Simulation summary

Crystal  Symmetry  System  Theory  Remark  Result
h-BN  No. 194  vacancy–O complex (Va_{B}–O_{N}), measured host lattice constants, roughly C2v-symmetric defect with q = -1 and spin quantum number 1/2  r2SCAN on HSE06 geometries  -  total boron spin population 0.01 electrons; total nitrogen spin population 0.99 electrons; total oxygen spin population 0.00 electrons
Ru  No. 194  randomly placed V atoms on Ru sites, 3.1 defects per 100 lattice sites  GGA-PBEsol  -  mass density 12.5 g/cm^3; volume change relative to the perfect crystal with the same number of lattice sites (uncertainty at least 0.5 percentage points) -0.1 %
(2×2) phase of fcc-site O on Ir(111) at 1/4 ML coverage  -  O atom (in C4CrO4; bonded to C, and to Ir of the surface) of reacted Cr(CO)6 (split into C4CrO4 (on Ir), CO2 (with O from the slab, with no bond to the surface) and CO (on Ir)), adsorption density 0.98 nm⁻²  r2SCAN ΔSCF on r2SCAN+rVV10 geometries  its lab check passed, but had no case like this; other products may be lower  O 1s binding energy (referenced to the Fermi level, calibrated to one measured line) 531.41 eV
Ga diffusion along the Σ5 (310)[001] symmetric tilt grain boundary in fcc Rh  -  -  r²SCAN  this method missed its lab check  segregation energy relative to the most stable site in bulk Rh (negative = favourable) -0.30 eV
Si₂N₂O-on-silicon system with (001) substrate orientation  -  Si atom (bonded to 1 O at 1.60 Å, 2 N at 1.72 to 1.76 Å and 1 Si at 2.59 Å; 1.4 Å from the defect's centre; 1.6 Å into the amorphous Si2N2O from the interface) at an O vacancy (charge 0; 2.8 Å into the amorphous Si2N2O from the interface) in a stack  HSE06  one small model of the interface  ground-state IAO charge of Si 1.23 e
reaction [Au(NH₂OH)(H₂O)]⁺ + NH₂OH ⇌ [Au(NH₂OH)₂]⁺ + H₂O in aqueous solution  -  ligand, in any protonation state: hydroxylamine  DLPNO-CCSD(T)/CBS//B3LYP-D4 plus ωB97M-V/SMD solvation with no outer waters  the same calculation in ωB97M-V/SMD missed its lab check; the method's mean absolute error on like measurements is 9.5 log units  log stability constant (log₁₀ K) at 25 °C 10.0
reactant complex of the gas-phase protolysis TaH2Cp2(OH) + H2O → TaHCp2(OH)2 + H2  -  spin multiplicity 1  PW6B95-D3(BJ)//ωB97X-D3(BJ)  not checked against measurements  ΔH(298 K) relative to separated reactants -41.5 kJ/mol
4H-SiC  -  O–Sc complex (Oᵢ–Sc_{Si}), 4H host, defect with charge -1 and Cs point-group symmetry  PBEsol at r2SCAN's lattice  -  O-C bond distance at the defect site 1.404 angstrom
Co(0001) with adsorbed cyclo-C(CH₃)(NCH₃)N(CH₃)Si  -  -  rev-vdW-DF2  -  d(Si–N) in the adsorbate 1.71 angstrom
alpha-quartz GeO₂  No. 152  F–Al complex (F_{O}–Al_{Ge}), charge -1, spin 1/2, about C1 symmetry, nucleus: O with 2 Ge at 1.73 to 1.76 Å, 3.29 Å from the atom with the most spin  HSE06  this charge is never the stable one  local p-channel spin population (PAW-sphere projection) 0.003 electrons
magnesium and molybdenum co-doped GaN, rocksalt phase, at 12.5% and 4.17% of the cation sites, respectively  -  stress-free, Ga₄₀Mg₆Mo₂N₄₈ SQS supercell, one configuration  r2SCAN+rVV10  -  effective coordination of Ga atoms 5.8; mean bond distance of Ga to its bonded neighbours 2.103 angstrom; effective coordination of Mg atoms 5.9; mean bond distance of Mg to its bonded neighbours 2.180 angstrom; effective coordination of Mo atoms 4.7; mean bond distance of Mo to its bonded neighbours 1.967 angstrom
short-circuited metal-insulator-metal stack of Ru(0001), tetragonal P42/nmc ZrO₂(100) and Ru(0001)  -  8 cation planes thick, clamped to the polar phase's lattice, pseudocubic indices, fourfold axis in the plane along the polar phase's long axis, hcp Ru strained to fit the film, abrupt single-domain model, at the wider of its two interfaces  r2SCAN+rVV10  not checked against measurements; the electrode is strained by up to 5.5%; the film's middle turned polar; the film reconstructed here  O(film)–Ru(electrode) contacts per unit interface area 8.8 per nm²; d_min(O_film–Ru_electrode) 1.99 angstrom; average length of interfacial contacts between O atoms of the film and Ru atoms of the electrode 2.10 angstrom; Zr(film)–Ru(electrode) contacts per unit interface area 27.5 per nm²; d_min(Zr_film–Ru_electrode) 2.78 angstrom; average length of interfacial contacts between Zr atoms of the film and Ru atoms of the electrode 3.48 angstrom
polar orthorhombic HfO₂  No. 29  H–C complex (Hᵢ–C_{O}), charge 0, spin 1/2, on the O site with 3 Hf at a mean 2.10 Å, about C1 symmetry, nucleus: H with 1 C at 1.10 Å and 3 Hf at 2.41 to 2.55 Å, part of the defect, 1.1 Å from the atom with the most spin  DD-PBE0 on HSE06 geometries  this charge is never the stable one; the electron may be partly the host's own  A_iso(¹H) -17.9 MHz; ¹H anisotropic hyperfine constant b (A∥ = a + 2b) -15.8 MHz; site spin magnetisation (Voronoi-cell integration) 0.059 electrons
GaAs  -  O–Ga complex (O_{As}–Ga_{As}), charge 0, spin 1/2, about C1 symmetry, nucleus: As with 4 Ga at 2.45 to 2.50 Å, 4.04 Å from the atom with the most spin  r2SCAN on HSE06 geometries  the isotropic part lacks core polarization; in a test radical the isotropic part was over 25% off the all-electron value  ⁷⁵As isotropic hyperfine coupling constant a_iso 73.5 MHz; ⁷⁵As anisotropic hyperfine constant b (A∥ = a + 2b) 22.5 MHz
(101) surface of α-cristobalite SiO₂ with 4.9 Q³ silanols/nm²  -  band of the Si-O stretch of O bonded to Hf and Si (mixed with the Hf-O stretch of O bonded to Hf and Si; one mode per cell) at the reacting site before the step O-Hf(OMe)3* + H2S → O-Hf(OMe)2(SH)* + MeOH (earlier: Hf(OMe)4 monomer binds at O-H and loses OMe as MeOH), supercell cross-section 1.6 nm²  GGA-PBEsol  not checked against measurements  IR intensity per cell with the field normal to the surface 460 km/mol
diamond-cubic Ge  Fd-3m  S on Ge's site next to interstitial O, at the measured lattice, charge +1, spin 1/2, about C1 symmetry, nucleus: Ge with 4 Ge at 2.44 to 2.45 Å, 6.11 Å from the atom with the most spin  r2SCAN on HSE06 geometries  the isotropic part lacks core polarization  ⁷³Ge Fermi contact hyperfine interaction -16.4 MHz; ⁷³Ge dipolar hyperfine constant T (A∥ = a_iso + 2T) -0.97 MHz
thermal ALD of TiSi on Si-terminated TiSi(210) (axes b < c < a) from Ti(N(CH3)2)4, then SiH4  -  doses: 10 Pa for 2 s then 100 Pa for 10 s, with 5 s purges  a mean-field microkinetic model on rev-vdW-DF2 (worse than guessing on published processes)  this model missed its lab check; growth from the precursor alone may be false; the model has no sink for the precursor's carbon, so any that stays limits growth; saturation is unsure, as dense layers rebuild the surface; no growth of TiSi, with solid C favoured; that may be false, as this functional puts deposition too far uphill; not yet steady  net Si deposition per ALD cycle at 200 °C 0.18 atoms/nm²; net Ti deposition per ALD cycle at 200 °C 0.091 atoms/nm²
reaction Ni(CH2CHCH2)(Cp)* → Ni(CH2CHCH)(Cp)* + H* on Ni/Si-terminated NiSi(111) precovered with 2.6 H per nm²  -  cell cross-section 1.16 nm^2  rev-vdW-DF2  this method missed its lab check on clean surfaces' barriers; the surface itself rearranges; the layer rearranges into a higher form than its reference, and a lower one may exist  TS energy vs. gas-phase reactant -0.10 eV; ΔE_TS relative to the clean surface (gas-phase reference for both) 0.58 eV
amorphous Si₂₈B₆P₄O₇₅ (BPSG, 3 B : 2 P : 14 Si)  -  reaction B-O + CH3OH → B-OCH3 + H-O of one molecule with one B-O bond, for cleavage of one typical 1.35 Å bond between the B under attack (bound to 3 O) and the departing O (bound to 1 B and 1 Si, bond angle 149°)  rev-vdW-DF2 on r2SCAN+rVV10 geometries  barely checked against measurements; the glass is a bond-switching model; probably about 0.2 eV too low, to judge by coupled cluster on molecules; the attacked bond doesn't fully break; the energy may include a settling of the glass  energy of the activated complex relative to the free gas and the bare glass 1.33 eV
hexafluoroacetylacetone (enol) adsorbed on bare wurtzite ZnO(10-10)  -  coverage 0.75 per nm², reacted: split into C5HO2F6 (on Zn) and H (on O), 1 O-H bond opened  HSE06-D3//r2SCAN+rVV10  not checked against measurements; other products may be lower  ΔE_ads, reactive, from the gas phase (exothermic < 0) -2.47 eV
amorphous In-Zn mixed oxide with a molar In-to-Zn ratio of 5:1  -  O atom (neighbours In at 2.07 Å (which has 5 O), In at 2.08 Å (5 O), In at 2.08 Å (6 O)), undefected host, quenched structure no. 6, broadening width 1 eV, energies corrected to reproduce the experimental peak in ZnO  r2SCAN with half a core hole  such values missed their lab check; a learned potential made the glass  O K-edge absorption onset at a cross section of 0.25 Mb 531.22 eV; E_centroid (O K-edge XAS, 528–548 eV) 538.72 eV; O K-edge XAS peak position (1st of 4 peaks) 533.2 eV; O K-edge NEXAFS peak energy (2nd peak out of 4) 537.4 eV; E_peak (O K-edge absorption, peak 3 of 4) 539.7 eV; oxygen K-edge absorption peak energy (4th of 4 peaks) 546.8 eV
Ge₄Se₃S  No. 2  I incorporated on the S sublattice (I_{S}), ordered compound, μ_i set to the pure elements  rev-vdW-DF2 with HSE06 band edges  not converged with the cell's size; not checked against measurements  defect formation energy E^f for a mid-gap Fermi level 0.94 eV; energetically most favorable charge state, Fermi level halfway between VBM and CBM 1 e
wurtzite AlN  P63mc  Si on Al's site next to Zr on Al's site, charge 0, spin 1, about C1 symmetry, nucleus: Al with 4 N at 1.84 to 1.91 Å, 3.19 Å from the atom with the most spin  PBEsol on HSE06 geometries  the isotropic part lacks core polarization  a_iso(²⁷Al) 5.19 MHz; b(²⁷Al) = (A_∥ − A_iso)/2 0.40 MHz
CuAu-type InGaAs₂  -  Sn–C complex (Sn_{In}–C_{As}), chemically ordered alloy, most stable configuration at every charge state  HSE06  not checked against measurements  lowest principal elastic dipole moment at charge 0 (positive sign: defect expands the lattice) -12.7 eV; intermediate eigenvalue of the elastic dipole tensor in charge state 0 (positive for lattice expansion) -12.6 eV; highest principal component of the elastic dipole tensor, P_max (charge state 0, positive for expansion of the host) -10.8 eV
CdTe  -  vacancy–Br complex (Va_{Cd}–Br_{Te}), charge -1, atom: Cd with 3 Te at 2.82 Å and 1 Br at 2.84 Å, 2.8 Å from the defect  r²SCAN  -  QTAIM atomic charge of Cd in the ground state 0.67 e; change in Cd Bader charge relative to the perfect crystal 0.07 e
clean a-Al₂O₃ slab  -  surface Al atom (bonded to 3 O, and to Cl of the adsorbate; 0.1 Å below the adsorbate-free surface's top heavy atom) beside reacted SiMe3Cl (split into C3H9Si (on O) and Cl (on Al)), adsorption density 0.90 nm⁻²  r2SCAN ΔSCF on r2SCAN+rVV10 geometries  its lab check passed, but had no case like this; one small patch, and a learned potential made the glass; other products may be lower  ΔBE(Al 2p3/2) vs. the substrate peak 0.02 eV; initial-state term of ΔE_B(Al 2p3/2) relative to the substrate line -0.11 eV; screening component of the substrate-referenced aluminum 2p3/2 binding-energy shift 0.13 eV
amorphous indium gallium zinc oxide with an atomic ratio of In:Ga:Zn = 3:1:1  -  In atom (bonded to 5 O; 3.51 Å from the defect) at an O vacancy (charge +2; the missing O was bonded to 2 In and 1 Ga; nearest metals Ga at 2.1 Å, In at 2.2 Å, In at 2.3 Å, In at 3.2 Å and Zn at 3.3 Å)  r²SCAN  such values missed their lab check, which had only other elements; a learned potential made the glass; includes a lasting rearrangement of the glass  quadrupole coupling constant C_Q of ¹¹⁵In -255 MHz; η (EFG) 0.44
hydroxylated MgO(111), with 13.1 bridging OH per nm²  -  reaction O-H* + Si2Cl6 → O-Si(SiCl3)Cl2* + HCl (first ligand exchange; SiCl3 = trichlorosilyl), slab area 0.91 nm² per cell  transition-state theory on rev-vdW-DF2//r2SCAN+rVV10  r2SCAN+rVV10 missed its lab check on barriers  log_10 r for barrier crossing from the gas phase (r in s⁻¹ per unoccupied site, p = 1 Torr, T = 200 °C) -1.6; log_10 r for barrier crossing from the gas phase (r in s⁻¹ per unoccupied site, p = 1 Torr, T = 300 °C) -1.3; log_10 r for barrier crossing from the gas phase (r in s⁻¹ per unoccupied site, p = 1 Torr, T = 400 °C) -1.1; common logarithm of the rate constant in s⁻¹ for passing over the barrier from the start of the reaction path at 100 °C 6.1; common logarithm of the rate constant in s⁻¹ for passing over the barrier from the start of the reaction path at 200 °C 7.3; common logarithm of the rate constant in s⁻¹ for passing over the barrier from the start of the reaction path at 300 °C 8.1
BaF₂(111)  -  ligand transfer F* + AlCl(CH3)2 → CH3* + AlFCl(CH3), which hands CH3 to a top Ba atom (originally bonded to 7 F), 1.48 nm^2 surface supercell  ωB97M-V//r2SCAN+rVV10  r2SCAN+rVV10 missed its lab check on barriers; a higher saddle may lie on the way; a lower path may exist  E_a from the adsorbed state 2.73 eV; E_TS relative to the separated reactants 0.61 eV; backward barrier from the adsorbed product state 1.81 eV; max_(i<j) (E_j − E_i) along the reaction path, including desorption 3.27 eV
clean monoclinic ZrO₂(001)  -  ordered monolayer of the carboxylic acid C9H18O2 (R-COOH → RCOO* + H*, R = octyl, H* on a surface anion), surface density 3.73 molecules per nm², 1 in each cell  rev-vdW-DF2  includes a rearrangement of the surface  number of gauche defects in the tails 0 per cell; average number of bonds to the surface 3 per molecule; average length of the bonds between the molecule's oxygen and surface zirconium 2.37 angstrom
Ga-site Mg paired with Ga-site Hf at the (213̄0) 180° domain boundary in GaN (wurtzite)  -  IDB* inversion domain boundary, kinks every 2½ unit cells, wall step by motion of these kinks, defect charge 0, positions (0.333, 0.667, 0) and (-0.667, -0.333, 0) in units of the nonpolar parent's lattice vectors, 1 defect per 87 Å² of wall  r2SCAN on r2SCAN+rVV10 geometries  not checked against measurements  E_a for domain-wall motion past the defect (overall, easy direction) 1.263 eV; highest overall energy barrier for domain-wall motion past the defect in the harder direction 1.343 eV; pristine-wall migration barrier for the same area of wall 1.135 eV
amorphous In-Zn mixed oxide with a molar In-to-Zn ratio of 1:2  -  O atom (bonded to 2 In and 1 Zn at 1.95 to 2.10 Å), sample 7, generated by quenching, no defect introduced  HSE06 on r2SCAN geometries  such values missed their lab check; a learned potential made the glass  ¹⁷O NMR quadrupolar coupling parameter C_Q 5.12 MHz